Calculated properties

| Compound | System | Method | Remark | Result |
|---|---|---|---|---|
| Si(CH3)(OH)* → CH3* + SiOH* on Mo(110) | - | optB88-vdW//rev-vdW-DF2 | the same calculation in rev-vdW-DF2 missed its lab check | activation energy from the adsorbed reactant 0.63 eV |
| the reaction RuO3* → RuO2* + O* on Ru(0001) precovered with 9.8 O per nm² | 1.02 nm² cell | r2SCAN+rVV10//rev-vdW-DF2 | the same calculation in rev-vdW-DF2 missed its lab check on clean surfaces' barriers | activation energy from the adsorbed reactant 0.49 eV; activation energy of the reverse reaction from the separately adsorbed products 0.68 eV; transition-state energy relative to that on the clean surface, both referenced to the gas phase 1.76 eV |